First-principles data

According to r²SCAN, FeRhAs4 (P2/m) has a formation energy per atom of -0.33 eV/atom.